We ran PBEsol on a neutral sulfur vacancy defect (site 5 of 5) in monoclinic CdZn5S5Se [Cm] (36-atom host supercell, chemical potentials taken from the elemental phases) (remark: doubtful: it relaxed to a cell whose proportions differ from the given one's by over 8%) and found that its formation energy is 3.35 eV. When Te substituting for Se in rock-salt MgSe [Fm-3m] (1 in 27) is calculated with r2SCAN, the substitution energy is 1.25 eV.